Calculated properties

monoclinic ScSbO$_{4}$ (space group C2/c, monoclinic) | r²SCAN | energy separation between the two highest valence bands 0.20 eV
monoclinic BP$_{4}$S$_{3}$Br$_{3}$ (space group P2$_{1}$/m, monoclinic) | r²SCAN+rVV10 | energy separation between the two highest valence bands 0.00 eV
triclinic K$_{2}$Bi$_{2}$O$_{5}$ (space group P1, triclinic) | r²SCAN | energy separation between the two highest valence bands 0.41 eV
rhombohedral CaThCl$_{6}$ (space group R$\bar{3}$, rhombohedral) | r²SCAN+rVV10 | energy separation between the two highest valence bands 0.00 eV
cubic BAs (space group F-43m) | r²SCAN | energy separation between the two highest valence bands 0.00 eV
trigonal Sc$_{2}$Se$_{3}$ (scandium(III) selenide) (space group P$\bar{3}$1c, trigonal) | r²SCAN | energy separation between the two highest valence bands 0.00 eV
monoclinic SrAg$_{2}$TiF$_{8}$ (space group P2/m, monoclinic) | r²SCAN | energy separation between the two highest valence bands 0.21 eV
wurtzite gallium(III) arsenide (space group P6$_{3}$mc, hexagonal) | r²SCAN | energy separation between the two highest valence bands 0.00 eV
Tl2HfI6 (space group R-3) | r²SCAN+rVV10 | energy separation between the two highest valence bands 0.11 eV
orthorhombic CsNdHgTe$_{3}$ (space group Cmcm, orthorhombic) | r²SCAN+rVV10 | energy separation between the two highest valence bands 0.09 eV
Sr5Al2Si2N8 (space group Pbcn) | r²SCAN | energy separation between the two highest valence bands 0.00 eV
monoclinic LuYSi$_{2}$O$_{7}$ (space group C2, monoclinic) | r²SCAN | energy separation between the two highest valence bands 0.10 eV
BaLa2In2S7 (space group Pbam) | r²SCAN | energy separation between the two highest valence bands 0.02 eV
C6H8N2O2 (space group P-1) | r²SCAN+rVV10 | energy separation between the two highest valence bands 0.07 eV
rhombohedral ZnSc$_{2}$GeO$_{6}$ (space group R3, rhombohedral) | r²SCAN | energy separation between the two highest valence bands 0.00 eV
monoclinic Nd$_{2}$NF$_{3}$ (space group C2/m, monoclinic) | r²SCAN | energy separation between the two highest valence bands 0.68 eV
triclinic C$_{22}$H$_{26}$N$_{4}$O$_{2}$S$_{2}$ (space group P$\bar{1}$, triclinic) | r²SCAN+rVV10 | energy separation between the two highest valence bands 0.22 eV
monoclinic Ca$_{2}$Ti$_{2}$O$_{5}$Se$_{2}$ (space group C2/m, monoclinic) | r²SCAN | energy separation between the two highest valence bands 0.18 eV
K2Sn(BO3)2 (space group R-3m) | r²SCAN | energy separation between the two highest valence bands 0.28 eV
Zn2AlSb(OH)12 (space group P-3) | r²SCAN+rVV10 | energy separation between the two highest valence bands 0.35 eV
orthorhombic RbMoO$_{2}$F$_{3}$ (space group Imma, orthorhombic) | r²SCAN | energy separation between the two highest valence bands 0.14 eV
tetragonal Ce(IO$_{3}$)$_{4}$ (space group P4$_{2}$/n, tetragonal) | r²SCAN+rVV10 | energy separation between the two highest valence bands 0.00 eV
tetragonal La$_{2}$TiPdAs$_{2}$O$_{2}$ (space group P$\bar{4}$m2, tetragonal) | r²SCAN | energy separation between the two highest valence bands 0.00 eV
triclinic C$_{6}$H$_{10}$N$_{4}$O$_{8}$S$_{2}$Zn (space group P$\bar{1}$, triclinic) | r²SCAN+rVV10 | energy separation between the two highest valence bands 0.09 eV